| Formula | System | Method | Remark | Result |
|---|---|---|---|---|
| EtSH adsorbed on bare rutile TiO2(110) | coverage 0.87 per nm², intact | r2SCAN+rVV10 | - | shortest S_ads–Ti_surf bond distance 2.65 Å; shortest S-H···O hydrogen bond length, from adsorbate H to acceptor O 2.23 Å |
| clean (110) surface of tungsten | reaction SiMe2(NMe2)2 → SiMe2(NMe2)* + NMe2* (SiMe2(NMe2)2 = bis(dimethylamino)dimethylsilane), surface cell area 1.13 nm², p = 10 Pa | transition-state theory on optB88-vdW//r2SCAN+rVV10 | r2SCAN+rVV10 missed its lab check on sticking probabilities; crowded by its periodic images | Arrhenius activation energy for reaction from the adsorbed state (250 °C) 0.27 eV; log10 of the forward rate constant from the adsorbed state (s⁻¹) at 250 °C 9.6; log10 of the reverse rate constant in s⁻¹ at 250 °C -2.8; log10 of the reaction probability per impingement at T = 250 °C 0.0 |